Calculated properties

| compound | space group | case | method | remark | result |
|---|---|---|---|---|---|
| 4H-SiC (P63mc) with Ga on 6.25% of the Si sites (3.0×10²¹ cm⁻³) | - | periodic array of neutral dopants, site beside 4 C (hexagonal), at the undoped r2SCAN lattice, site symmetry 3m, no spin-orbit coupling | HSE06 on r²SCAN geometries | not checked against measurements; another form is close in energy, and other methods may prefer it; its carriers are neither clearly free nor bound; the valence band edge is ill-defined | calculated mean in-gap impurity-band position ⟨EIB⟩ − E_VBM (minority spin) 0.25 eV; calculated lower edge of the minority-spin impurity band in the gap relative to the VBM -0.47 eV; calculated E_top − E_VBM of the minority-spin in-gap impurity band 0.79 eV; electron filling of the in-gap impurity band (minority spin) 22 %; Ga-projected weight of the in-gap impurity band (minority spin) 17 %; weight on the first coordination shell of Ga of the minority-spin impurity band (IB) within the bandgap 49 % |
| gaseous IrMe | - | name: methyliridium | r²SCAN-D4//ωB97X-D3(BJ) | the singlet is spin-contaminated, so the true gap is probably about twice this | E(singlet) − E(triplet) 0.39 eV |
| amorphous TiO2 with 4.1 OH per nm² | - | reaction Ru(tmm)(CO)3 → Ru(tmm)(CO)2* + CO (Ru(tmm)(CO)3 = tricarbonyl(trimethylenemethane)ruthenium) at a full inhibitor layer of ethanol (bound by EtOH + OH* → C2H5O* + H2O; 4.1 per nm²), 1.46 nm² cell, gas at 10 Pa | transition-state theory on ωB97M-V//r²SCAN+rVV10 | not checked against measurements; one patch of a glass that a learned potential made; with estimated vibrations | log10 of the net turnover frequency in s⁻¹ at 150 °C, neglecting competing reactions -14.8; log10 of the net turnover frequency in s⁻¹ at 250 °C, neglecting competing reactions -12.2; log10 of the net turnover frequency in s⁻¹ at 350 °C, neglecting competing reactions -10.3 |
| O-deficient site (V_O) with added F close to the a-HfO₂/a-InGaZnO₄ interface | - | 1.0 Å into the a-InGaZnO₄ from interface 1 | HSE06 hybrid DFT | one site in one model; includes a wider rearrangement of the stack; a lower structure may be missing; not checked against measurements | energy released on binding a free F atom, with the Fermi level at the valence-band maximum of amorphous InGaZnO₄ 1.75 eV; binding energy Eb referenced to an isolated F atom, positive for a bound state, for the Fermi level at the middle of the amorphous InGaZnO₄ band gap 3.06 eV; binding energy with respect to atomic F (positive = exothermic binding) at EF = EC of amorphous InGaZnO₄ 4.37 eV |
| Be | P6₃/mmc | (10-10) surface plane, surface relaxed with 1×1 periodicity, 15.7 Å slab terminated at a 1.31 Å interplanar gap, Be lying 0.49 Å inward of the highest surface atom | r2SCAN meta-GGA | - | out-of-plane displacement Δz from the bulk site (positive outward) 0.02 Å; lateral displacement relative to the bulk-terminated position 0.00 Å; nearest-neighbour Be-Be distance 2.169 Å |
| amorphous In-Ga-Zn-O (In:Ga:Zn = 10:1:1) | - | interstitial H (charge -1; with two electrons trapped on metals) | r2SCAN meta-GGA | not checked against measurements; a learned potential made the glass; without the cell's charged background, about 0.2 eV higher per unit of positive charge; with the core hole its sign may differ; most sites may ionize in a larger cell; some sites aren't minima in HSE06; most sites include a lasting rearrangement of the glass; most sites are probably less stable than at charge +1 | O 1s core-level shift ΔEB in the initial-state approximation, averaged over O within 4 Å of the defect excluding hydroxyl groups and referenced to those atoms without the defect (mean value for 17 sites) -0.02 eV; initial-state O 1s binding energy shift (averaged over non-hydroxyl O within 4 Å of the defect, relative to the same atoms in the defect-free structure, minimum of 17 sites) -0.18 eV; initial-state O 1s BE shift (avg. over non-OH O within 4 Å of the defect vs. same atoms without it, max. of 17 sites) 0.19 eV |
| V₈N | P4₂/mnm | at the r2SCAN equilibrium geometry | LAK | - | specific Sharvin conductance, (001) plane 1.05 ×10¹⁵ S/m²; specific Sharvin conductance, (100) plane 0.616 ×10¹⁵ S/m²; specific Sharvin conductance, (110) plane 0.631 ×10¹⁵ S/m²; specific Sharvin conductance, (101) plane 1.01 ×10¹⁵ S/m²; specific Sharvin conductance, (111) plane 0.981 ×10¹⁵ S/m² |
| a shorted capacitor of tetragonal (P4mm) BaTiO3 (001) between RuO2-ended SrRuO3(001) electrodes | - | 17 cation planes thick, ending in BaO, at -2% biaxial strain, cubic perovskite SrRuO3 strained to fit the film, abrupt single-domain model | PBEsol with a finer k-mesh on r²SCAN+rVV10 geometries | the same calculation in r2SCAN+rVV10 missed its lab check; sensitive to spin; carriers spilled into the film in r2SCAN+rVV10, so barriers and fields reflect a pinned band edge, not the interface; includes any change in the interface's bonding | electron barrier change ΔΦn upon polarization switching (away from the electrode minus toward it) 1.13 eV |
| Cl_Se in free-standing monolayer 2H-WSe₂ | - | - | dielectric-dependent range-separated hybrid r²SCAN | such values missed their lab check | transition level ε(+1/0) measured from the VBM 1.60 eV; transition level ε(+1/0) measured down from the CBM 0.98 eV; CTL (+1/0) w.r.t. vacuum -4.17 eV; transition level ε(0/-1) measured from the VBM 2.28 eV; transition level ε(0/-1) measured down from the CBM 0.30 eV; CTL (0/-1) w.r.t. vacuum -3.49 eV |
| carbon-doped oxide (SiCOH) with one CH3 per Si (amorphous Si₂₂C₂₂O₃₃H₆₆ model) | - | one Xe atom, min.-energy site, 1 cell, d(center–nearest atom) = 1.97 Å in pristine glass, min. contact d(Xe···H) = 3.03 Å | rev-vdW-DF2 on r²SCAN+rVV10 geometries | not checked against measurements; the glass is a bond-switching model | ΔE_sol (free gas → dissolved state, negative if exothermic) -0.17 eV |
| ferroelectric orthorhombic HfO₂ | - | potassium in an interstitial position (Kᵢ) | r²SCAN with HSE06 band edges + a polaron self-interaction correction | the carriers may be the host's own; a lower state may be missing; the host's gap may be too narrow; the carriers probably lie mostly on the host's atoms | transition level ε(+1/0) measured from the VBM 4.64 eV; transition level ε(+1/0) measured down from the CBM 1.44 eV |
| HfO₂, tetragonal, S.G. P42/nmc, 6.25% of cation sites occupied by Si | - | 0% biaxial strain relative to the polar phase's (111) plane, lowest-energy orientation for this phase, one Hf₃₀Si₂O₆₄ SQS cell | DFT (PBEsol) | not checked against measurements; the tetragonal cell is distorted, and is tetragonal only on average | pseudocubic short-axis length 5.049 Å; second-longest pseudocubic lattice parameter 5.068 Å; longest edge of the pseudocubic cell 5.206 Å |
| amorphous In-Ga-Zn-O (In:Ga:Zn = 1:1:4) | - | O atom (bonded to 4 Zn; to 1 In and 3 Zn without the defect; 3.55 Å from the defect) at an O vacancy holding one H (charge +1; as H on metal; the missing O was bonded to 4 Zn; nearest metals Zn at 2.0 Å, Zn at 2.0 Å, Zn at 2.0 Å, Zn at 3.0 Å and Zn at 3.4 Å) | r2SCAN meta-GGA | not checked against measurements; a learned potential made the glass; without the cell's charged background, about 0.2 eV higher per unit of positive charge; with the core hole its sign may differ | initial-state O 1s core-level shift (CLS) from the mean O binding energy in the defect-free film -0.20 eV; change in the atom's initial-state O 1s binding energy on introducing the defect -0.16 eV |
| gas-phase insertion pathway from RhCl(CO)₂ + SiF₂ to Rh(SiClF₂)(CO)₂ | - | - | ωB97M-V//ωB97X-D3(BJ) | this method missed its lab check on activation energies | TS enthalpy at 298 K relative to separated reactants (singlet pathway, step 2 of 2) -172.3 kJ/mol |
| Cu(111) (clean surface) | - | ordered monolayer of the alcohol C18H38O (R-OH → RO* + ½ H2, R = octadecyl), 3.64 molecules per square nanometre, with 1 in the computational cell | r²SCAN+rVV10 on rev-vdW-DF2 geometries | not checked against measurements | monolayer formation energy per molecule from the uncoated substrate and the vapor (negative values favorable) -1.88 eV; bare-substrate work function 4.95 eV |
| yttrium aluminum garnet (Y₃Al₅O₁₂) | - | sulfur-on-oxygen substitution (SO) | DD-RSH-CAM | - | nearest-neighbour S–O distance, charge state +6 1.50 Å; distance of the S atom from the lattice site, charge +6 1.54 Å; nearest-neighbour S–O distance, charge state +4 1.57 Å; distance of the S atom from the lattice site, charge +4 1.24 Å; nearest-neighbour S–O distance, charge state +2 1.66 Å; distance of the S atom from the lattice site, charge +2 0.71 Å |
| loss of one O atom from adsorbed HCOO to the Ru(10-15) surface, leaving HCO* and O* | - | - | RPBE//rev-vdW-DF2 | not checked against measurements | reaction energy E_rxn, non-interacting separate adsorbates 0.26 eV |
| Cu₂Al₃ | P-3m1 | at the r2SCAN equilibrium geometry | LAK | - | a-axis ρ₀λ figure of merit in the constant-mean-free-path approximation 13.4 ×10⁻¹⁶ Ω m²; product of bulk resistivity and electron mean free path for current along c, with constant mean free path 15.3 ×10⁻¹⁶ Ω m²; ρ0λ from the directionally averaged conductivity in the constant-mean-free-path approximation 14.0 ×10⁻¹⁶ Ω m² |
| SiMe3(OH) adsorbed on bare Mo(110) | - | coverage 0.89 per nm², intact | r²SCAN+rVV10 | - | shortest O-Mo bond length between adsorbate and surface 2.23 Å; largest-magnitude change in Si-O bond length on adsorption (signed) 0.052 Å; largest-magnitude change in Si-C bond length on adsorption (signed) -0.014 Å; largest-magnitude change in O-H bond length on adsorption (signed) 0.011 Å |
| gaseous SiCp | - | name: (cyclopentadienyl)silicon | binary-encounter-Bethe (BEB) theory on Hartree-Fock orbitals with an ωB97M-V threshold | not checked against measurements | electron-impact total ionization cross section (TICS) at 8 eV 0.768 Å²; electron-impact total ionization cross section (TICS) at 10 eV 1.53 Å²; electron-impact total ionization cross section (TICS) at 12 eV 2.83 Å²; electron-impact total ionization cross section (TICS) at 15 eV 4.63 Å²; electron-impact total ionization cross section (TICS) at 20 eV 7.62 Å²; electron-impact total ionization cross section (TICS) at 30 eV 11.8 Å² |
| adsorbate-free W (110) facet | - | Hf atom (in Cl3Hf; bonded to 3 Cl, and to 4 W of the surface) of the adsorbed product of the step HfCl4 → HfCl3* + Cl*, adsorbed at an areal density of 0.88/nm² | r²SCAN on r²SCAN+rVV10 geometries | the product may have lower forms | atoms-in-molecules (AIM) charge on Hf in the ground state 1.81 e; Bader charge of Hf with the core hole (hole charge included) 1.35 e; change in adsorbate Bader electron population from the ground state to the core-hole state (overestimates electron transfer) 1.29 |
| Ta (single atom) / free-standing pristine 1L 1T-PtSe₂ | - | - | RPBE on r²SCAN+rVV10 geometries | the same calculation in r2SCAN+rVV10 missed its lab check; may not be converged | Eb at the lowest-energy site, relative to the free atom (positive = bound) 6.65 eV; ETS (through-sheet penetration, free atom = 0) -5.43 eV |
| Zr2CuSi4 | Cmcm | r2SCAN structure, axes c < a < b | DFT (PBEsol) | - | specific Sharvin conductance, (111) plane 0.334 ×10¹⁵ S/m² |
| ZnTe | F-43m | N on Te's site next to interstitial H, charge 0, C3v symmetry, atom: the defect's H, with 1 N as neighbours | r2SCAN meta-GGA | - | Einstein frequency along the stiffest axis (all other atoms fixed) 3238 cm^-1; single-atom vibrational frequency along the axis of intermediate stiffness with all other atoms frozen 831 cm^-1; Einstein wavenumber along the softest principal axis (all other atoms fixed) 830 cm^-1 |
| wurtzite Al0.67Sc0.33N with Y on 8.33% of the cation sites | - | (0001) film at -2% biaxial strain, one quasi-random Al28Sc16Y4N48 cell, lowest unconstrained path found for polarization reversal in 48 formula units | r2SCAN meta-GGA | not checked against measurements | energy barrier to polarisation reversal, ΔEb 69.5 meV per formula unit |
| gas-phase dissociative electron attachment e⁻ + SnCl(OEt) → SnCl + OEt⁻ | - | - | ωB97M-V//ωB97X-D3(BJ) | not checked against measurements | thermochemical threshold at 0 K 1.83 eV |
| Cl⁻ attack on a WO₂(OH)-OWO₂OH cluster representing WO₃ with W–O bond rupture in aqueous medium | - | extra explicit waters: 3, etchant: 1 M, path: new group binds to the metal first | LC-ωPBE-D3(BJ)/SMD//B3LYP-D4 | this method missed its lab check; includes the metal's uptake of water; the metal may hold too few waters; forms with a further bridge, which can be much lower, were left out | Gibbs free energy of the reactant complex relative to the separated reactants at 25 °C -17.0 kJ/mol; G_rel of the 1st TS (forming W–Cl bond, 25 °C, zero at separated reactants) 1.6 kJ/mol; Gibbs free energy at 25 °C of intermediate Int1 (after the metal binds a new ligand other than water, before bond cleavage) referenced to the infinitely separated reactants -37.3 kJ/mol; TS2 free energy referenced to the free reactants (H-transfer step, T = 25 °C) -6.4 kJ/mol; free energy of intermediate 2, with the bond unbroken and a new non-aqua ligand on the metal centre, relative to the isolated reactants at 25 °C -5.5 kJ/mol; Gibbs free energy of TS3 (W-O bond cleavage) relative to the separated reactants at 25 °C 5.1 kJ/mol |
| AlCl3 adsorbed on a free sheet of graphene | - | coverage 0.77 per nm², intact | rev-vdW-DF2//r²SCAN+rVV10 | not checked against measurements; counts from the monomer, though the vapour can be largely dimers | adsorbate binding energy Eb (more negative = stronger binding) -0.49 eV |
| MoIr₃ | P6₃/mmc | - | r²SCAN + spin-orbit coupling + Boltzmann transport | the same calculation in r2SCAN missed its lab check | a-axis phonon-limited resistivity at 673 K 42.5 μΩ·cm; electrical resistivity due to phonon scattering at 673 K, current along c 39.6 μΩ·cm; direction-averaged phonon-limited resistivity at 673 K 41.5 μΩ·cm |
| diamond cubic Si | - | tellurium-vacancy complex (TeSi–VSi), total magnetic moment 1 μB for q = +1 and 2 μB for q = 0 | HSE06 hybrid DFT | the spin is unsure; the carrier changes its orbital on the way; such barriers missed their lab check, and real ones can be far lower | non-radiative electron-capture barrier by Marcus theory, starting from charge state +1 0.17 eV; Marcus hole-capture barrier, q = 0 0.08 eV |
| amorphous InGaZnO4 | - | H atom (of a hydroxyl; nearest O at 0.969 and 2.42 Å; its O has Ga at 2.11 Å (which has 5 O), Zn at 2.11 Å (6 O), In at 2.19 Å (5 O)) at interstitial H (charge +1; as a hydroxyl; nearest metals Ga at 2.6 Å, In at 2.6 Å, Zn at 2.6 Å, Zn at 2.9 Å and Ga at 3.2 Å) | HSE06 on r²SCAN geometries | such values missed their lab check, which had only other elements; a learned potential made the glass; includes a lasting rearrangement of the glass | ²H quadrupolar coupling constant (C_Q) 0.292 MHz; quadrupolar asymmetry parameter ηQ 0.04 |
| monoclinic HfO₂, space group P21/c, with Al on 6.25% and Nb on 6.25% of cation sites | - | zero pressure, one Hf₂₈Al₂Nb₂O₆₄ SQS | HSE06 on r²SCAN+rVV10 geometries | not checked against measurements | energy relative to the polar orthorhombic Pca2_1 phase -69.4 meV per formula unit |